DFT (r2SCAN) run on amorphous Ga-Zn oxide (Ga:Zn = 5:1), O atom (bonded to 3 Ga; 2.60 Å from the defect) (the higher in coupling of 2 such) at an O vacancy with one H 2.4 Å away (charge -1; as H on metal; the missing O was bonded to 2 Ga and 1 Zn; the metals nearest to the vacant site are Ga at 1.5 Å, Zn at 1.7 Å, Ga at 2.1 Å, Ga at 2.6 Å and Ga at 2.9 Å) (remark: such values missed their lab check; a learned potential made the glass; metals trap two of the electrons) finished: nuclear quadrupole coupling constant C_Q of ¹⁷O = 6.30 MHz, EFG asymmetry parameter η = 0.38
optB88-vdW//rev-vdW-DF2 run on elementary step *N₂O → *NO + *N on Rh(111) in the presence of 1.9 adsorbed MeCp per nm², in-plane cell area 1.57 nm² (remark: the same calculation in rev-vdW-DF2 missed its lab check on clean surfaces' barriers; the clean surface's cell may differ in width) finished: transition-state destabilisation relative to the clean surface, both energies referenced to the gas (positive = less stable) = -0.13 eV
DD-PBE0 on HSE06 geometries run on HfO2 in Pca21, La on Hf's site, charge +1, spin 1, about C1 symmetry, nucleus: O with 1 O at 2.08 Å, 2 Hf at 2.10 to 2.11 Å and 1 La at 2.31 Å, 5.23 Å from the atom with the most spin (remark: a lower, rearranged state exists; the defect's images may have set the spin's place; the electron may be partly the host's own) finished: ¹⁷O Fermi contact term = -26.8 MHz, axial component of the ¹⁷O hyperfine tensor, (A∥ − A_iso)/2 = -43.2 MHz, ¹⁷O quadrupolar coupling constant CQ = -8.88 MHz, ∫(ρ↑ − ρ↓) dV over the atom's Voronoi cell = 0.525 electrons
rev-vdW-DF2 run on bond-breaking step CH₃OH* → CH₂OH* + H* on oxygen-precovered ruthenium (0001), 5.9 O nm⁻², in-plane cell area 1.02 nm² (remark: the barrier may be too high, as the path starts above the reactants' lowest state) finished: C-H bond length in the transition state (breaking bond) = 1.52 Å, ν_imag of the transition state (magnitude, slab frozen) = 936 cm^-1, q_Bader(ads) at the TS = -0.06 e, zero-point vibrational energy correction to the forward reaction barrier = -0.17 eV
optB88-vdW//rev-vdW-DF2 run on SiH₃Cl(ads) → SiH₃(ads) + Cl(ads) on Si-terminated tetragonal WSi₂(112), CO-precovered at 9.6 nm⁻², in-plane cell area 1.24 nm² (remark: the same calculation in rev-vdW-DF2 missed its lab check on clean surfaces' barriers; the layer has a lower arrangement that the search missed; the surface itself rearranges; counts from the reactant's rearranged layer; the top may be too high, as its layer is in a higher form than the reactant's; the search may have missed a lower arrangement of the layer; may include a further rebuilding of the surface; the layer is metastable) finished: energy of the activated complex relative to the reactant in the gas phase = 1.03 eV
LAK on r²SCAN geometries run on amorphous oxide of In and Zn in the atomic ratio 1:3, O atom (bonded to 2 In and 2 Zn; 3.41 Å from the defect) at an O vacancy holding one H (charge -1; as H on metal; the missing O was bonded to 1 In and 3 Zn; nearest metals Zn at 1.3 Å, In at 2.0 Å, Zn at 2.1 Å, Zn at 2.3 Å and Zn at 3.1 Å) (remark: such values missed their lab check; a learned potential made the glass; it may ionize in a larger cell; metals trap two of the electrons, and in HSE06 such forms are almost never as stable as charge +1) finished: nuclear quadrupole coupling constant C_Q of ¹⁷O = -1.69 MHz
RPBE//rev-vdW-DF2 run on reaction Ta(CH₃)₃Cl₂* → Ta(CH₂)(CH₃)₂Cl₂* + H* on Al-terminated Al₃Ta(110) precovered with 5.0 C₂H₅ per nm², in-plane cell area 1.4 nm² (remark: the layer rearranges into a higher form than its reference, and a lower one may exist; a lower path may have been missed) finished: energy of the activated complex relative to the reactant in the gas phase = 3.73 eV
rev-vdW-DF2 run on surface reaction SiH₂I₂* → SiHI₂* + H* over PtSi(011), Si-terminated, axes b < a < c, with a preadsorbed F density of 5.1 per nm², in-plane cell area 1.58 nm² (remark: this method missed its lab check on clean surfaces' barriers; it binds differently on the clean surface) finished: transition-state destabilisation relative to the clean surface, both energies referenced to the gas (positive = less stable) = 0.25 eV
PW6B95-D3(BJ)//ωB97X-D3(BJ) run on gas-phase silylation WH2Cp2 + SiHCl3 → WH(SiCl3)Cp2 + H2 (remark: not checked against measurements) finished: enthalpy change from reactants to products at 298 K = -79.7 kJ mol⁻¹
hybrid DFT (HSE06) run on AlN, potassium-on-aluminum substitution (K_{Al}), charge +1, spin 3/2, about C3v symmetry, nucleus: Al with 4 N at 1.88 to 1.90 Å, 3.25 Å from the atom with the most spin, mean of 3 alike (remark: a state with opposed spins is lower; the ground state is unsure) finished: ²⁷Al nuclear quadrupole coupling constant (NQCC) = 1.80 MHz, EFG asymmetry parameter η = 0.42, ∫(ρ↑ − ρ↓) dV over the atom's Voronoi cell = -0.001 electrons
DLPNO-CCSD(T)/CBS//B3LYP-D4 plus ωB97M-V/SMD solvation run on Al–O bond cleavage in the aluminum silicate cluster model Al(OH)₂(H₂O)–OSi(OH)₃ by HF with H₃O⁺ in aqueous solution, reactants plus 3 explicit H2O, preformed etchant complex conc. 1 M, incoming group attaches to the metal first (remark: this method missed its lab check; includes the metal's uptake of water; the metal may hold too few waters; forms with a further bridge, which can be much lower, were left out) finished: G(reactant complex) − G(separated reactants) at 25 °C = -61.0 kJ mol⁻¹, relative Gibbs energy of TS3 (Al-O scission, 25 °C, separated reactants = 0) = -34.4 kJ mol⁻¹
PBEsol + Landauer transport run on Ru solute at the bcc Mo Σ7 (321)[1̄11] STGB, sitting substitutionally on Mo positions, solute excess counted as 5.38 solute atoms per nm² (remark: the same calculation in r2SCAN missed its lab check on pure metals' clean boundaries; the solute changed the boundary's structure; may not be converged) finished: ΔRA relative to the clean boundary = 0.126 fΩ m², specific resistance = 0.865 fΩ m², average electron reflection coefficient = 51.6 %, areal Landauer conductance = 0.5963 ×10¹⁵ S/m²